First-principles data

formula	space group	system	functional	remark	E_f [eV per atom]
SrAsNO2	P4/mmm, #123	-	DFT (PBEsol)	-	-1.2
MgB2Si2	Pnnm, #58	-	MACE-MPA-0 (machine-learned potential)	-	0.1
Sr2ZrSnO6	C2/m, #12	-	DFT (PBEsol)	doubtful: it includes the strain energy of another functional's geometry	-2.9
YScIn4N6	Cm	-	PET-OMAD-S (machine-learned potential)	-	-0.6
HfSn3S8	I-42m, #121	-	SCAN	doubtful: it includes the strain energy of another functional's geometry	-0.6
Hf4Se5Te3	Cm, #8	ordered Cm structure with 33% unlike-atom pairs	RPBE	doubtful: it includes the strain energy of another functional's geometry	-1.1
HfTiN2	P-6m2	-	DFT (PBEsol)	-	-1.8
PtPdTe2S2	Pm	-	optB88-vdW	-	-0.4
Ta5NbN6	R3, #146	-	r2SCAN meta-GGA	doubtful: it includes the strain energy of another functional's geometry	-0.9
CuAlNCl	R3m, #160	-	DFT (PBEsol)	-	0.0
AgAu2Sn	F-43m, #216	-	SCAN	-	0.0
GaAlNAs	P3m1	-	PBEsol+D3(BJ)	doubtful: it includes the strain energy of another functional's geometry	-0.3